Simulation summary

- adsorbed Al(CH3CH(CH2)CH3)2Cl on the Al–Co-terminated (110) surface of CoAl: optB88-vdW//rev-vdW-DF2 (remark: the same calculation in rev-vdW-DF2 missed its lab check on binding energies; some starts fell apart, so it may be short-lived) harmonic free energy of adsorption at 10 Pa and 200 °C -0.71 eV, harmonic free energy of adsorption at 10 Pa and 300 °C -0.41 eV, harmonic free energy of adsorption at 10 Pa and 400 °C -0.11 eV
- fluorinated β-Ga2O3(010), θ(F) = 11.6 nm⁻², reaction Ga(HCOO)* + 2 F* → Ga vacancy + GaF2(HCOO)(g) at a top Ga atom (originally bonded to 3 F and 2 O), 1.37 nm² cell: rev-vdW-DF2//r2SCAN+rVV10 (remark: not checked against measurements; the surface is metastable, as it has a lower form) energy change on desorption of the etch product 4.49 eV
- SiMe3(NHSiMe3) adsorbed on β-Si3N4(0001) with 6.0 F and 6.0 NH per nm², coverage 0.67 per nm², intact: r2SCAN+rVV10 minimum non-bonding separation of adsorbate H from surface F 2.27 Å
- SiI2N(CH3)2 adsorbed on the Si-terminated TaSi2(10-12) surface: RPBE//rev-vdW-DF2 (remark: the same calculation in rev-vdW-DF2 missed its lab check) formation energy w.r.t. CH4(g), NH3(g), SiH4(g), HI(g) and H2(g) 0.37 eV